DFT results

Compound & Symmetry & Method & Result & observed \\
\hline
Li₆O(PO₄)Br & #216 & r2SCAN & density ρ 2.73 g cm⁻³; ΔE vs. competing phases -2 meV/atom; cohesive energy 4.50 eV per atom & - \\
Lu(NH₃)I₃ & #6 & r2SCAN+D3 & density ρ 4.57 g cm⁻³; ΔE vs. competing phases 6 meV/atom & - \\
LiI (lithium iodide) & #194 & r2SCAN+rVV10 & density ρ 4.17 g cm⁻³; ΔE vs. competing phases -939 meV/atom; cohesive energy 2.89 eV per atom & LiI (Fm-3m): cohesive energy = 544 kJ/mol, or 2.82 eV per atom (sum over several changes of state); LiI (NaCl structure, Fm-3m): density = 4.061 g/cm³ (298 K, X-ray density, X-ray diffraction) \\
Cu3Au-type Zr₃In & - & r2SCAN & density ρ 7.25 g cm⁻³; ΔE vs. competing phases -43 meV/atom; cohesive energy 5.17 eV per atom; Fermi-level density of states 0.70 per eV per atom & - \\
Ag₂HgBr₄ (silver tetrabromomercurate) & #82 & r2SCAN & density ρ 5.50 g cm⁻³; ΔE vs. competing phases 31 meV/atom; cohesive energy 2.12 eV per atom & - \\
SrO & P63/mmc & r2SCAN+rVV10 & density ρ 5.06 g cm⁻³; ΔE vs. competing phases 78 meV/atom; cohesive energy 5.36 eV per atom & SrO (Fm-3m): density = 5.04 g/cm³, cohesive energy = 5.2 eV per atom (atomization enthalpy at 298 K, from measured heats, thermochemical cycle) \\
SrAg & #62 & r2SCAN+rVV10 & density ρ 5.25 g cm⁻³; ΔE vs. competing phases -31 meV/atom; cohesive energy 2.82 eV per atom; Fermi-level density of states 0.56 per eV per atom & SrAg (orthorhombic, Pnma): density = 5.13 g/cm³ (X-ray diffraction) \\
YRu₃B₂ & #191 & r2SCAN & density ρ 8.73 g cm⁻³; ΔE vs. competing phases 9 meV/atom; Fermi-level density of states 0.61 per eV per atom & - \\